intermetallic Co4Cu (I4/m)
functional: GAM
density of states within about 0.2 eV of the Fermi level: 0.959 states/eV per atom
spin polarisation near the Fermi level: -72.60 %
largest spin moment on one atom: 1.810 μB

intermetallic Ti4RuPd (P4/mmm)
functional: WC
remark: doubtful: it includes the strain energy of another functional's geometry
energy of formation: -0.50 eV/atom

zirconium zinc antimonide (Zr6ZnSb2) (P31m), V_Zr^× defect (11-fold site), 27-atom cell
functional: DFT (r2SCAN)
density of states within about 0.4 eV of the Fermi level: 0.823 states/eV per atom

zinc antimonide (Zn3Sb2) (P-1), (1 0 0) slab, 8.4 Å film
functional: hybrid DFT (HSE06)
remark: doubtful: it includes the strain energy of another functional's geometry
surface energy: 0.31 J/m2

Sc6GeS5 (C2/m), Se_S defect (site 3 of 3), 1 in 20
functional: DFT (r2SCAN)
density of states within about 0.4 eV of the Fermi level: 0.445 states/eV per atom

hafnium cobalt germanide (Hf4Co7Ge6) (Im-3m), Ir_Co defect (6-fold site), 1 in 14
functional: r2SCAN+rVV10
density of states within about 0.4 eV of the Fermi level: 0.460 states/eV per atom

intermetallic Sc2MnRh3 (P-3m1), (10-10) slab, 11.5 Å film
functional: DFT-PBEsol
surface energy: 2.11 J/m2

B1 InAs, N_As defect, 1 in 16
functional: DFT (r2SCAN)
remark: doubtful
substitution energy: 1.34 eV

zinc-blende MgSe (F-43m), Ge_Mg defect, 1 in 27
functional: hybrid DFT (HSE06)
substitution energy: 3.28 eV

CoS2Cl2 (C2/m), N_S defect (3-fold site), 1 in 12
functional: DFT (r2SCAN)
lattice constant a: 5.880 Å
lattice constant b: 10.04 Å
lattice constant c: 7.333 Å
mean distance from the doped site to its 3 nearest neighbours: 1.796 Å
change in volume per atom: -2.639 %

NiAu2In (P4/mmm), neutral Ni vacancy, 32-atom cell
functional: DFT (r2SCAN)
density of states within about 0.4 eV of the Fermi level: 0.435 states/eV per atom

Ti6Ga2As (P-62m), (10-10) surface, 6.0 Å film
functional: DFT (r2SCAN)
work function: 4.08 eV

Nb2CSSe (P3m1), 2D slab, 3 layers
functional: rVV10
cleavage energy: 0.56 J/m2

BaMg2P2O8 (P-3), (10-11) surface, 4.0 Å film
functional: hybrid DFT (HSE06)
mean distance to the nearest neighbour: 1.704 Å
distance between the film's outermost nuclei: 2.103 Å
shortest distance between two atoms: 1.503 Å

AgC4N3 (Ima2), 2D slab, 2 layers
functional: PET-OMat-S+D3(BJ) (machine-learned potential)
cleavage energy: 0.24 J/m2

cobalt aluminum silicide (Co2AlSi2) (P-3m1), Ru_Co defect, 1 in 12
functional: hybrid DFT (HSE06)
substitution energy: -0.14 eV

ordered MgSiP1.5As0.5 (C2), Te_As defect, 1 in 8
functional: DFT (LDA)
remark: doubtful: it includes the strain energy of another functional's geometry
substitution energy: 1.07 eV

hafnium tantalum selenide (Hf2TaSe6) (C2/m), 2D slab, 1 layer
functional: r2SCAN+SOC
remark: doubtful
work function: 4.98 eV

ordered GaTe0.125Se0.625S0.25 (P1), V_Ga^× defect (site 3 of 8), 32-atom cell, from the pure elements
functional: r2SCAN+D3(BJ)
remark: doubtful
defect formation energy: 2.53 eV

Ti4AlC3 (P63/mmc), B substituting for C (site 1 of 2), 16.7% B
functional: DFT (LDA)
density of states within about 0.4 eV of the Fermi level: 0.392 states/eV per atom

NaOsOCl4 (C2/m), 2D slab, 2 layers
functional: optB88-vdW
remark: doubtful
density of states within about 0.2 eV of the Fermi level: 0.786 states/eV per atom
largest spin moment on one atom: 0.017 μB

intermetallic Au2Zn3 (P-3m1), (10-10) slab, 11.1 Å film
functional: DFT-PBEsol
work function: 4.55 eV

intermetallic Cs2LiBi (Cmcm), V_Li^× defect, 32-atom cell, from the pure elements
functional: DFT (LDA)
remark: doubtful: it includes the strain energy of another functional's geometry
defect formation energy: 1.51 eV

intermetallic Pd7Al3 (C2/m), (1 1 0) slab, 15.4 Å film
functional: MEAM (force field)
surface energy: 1.65 J/m2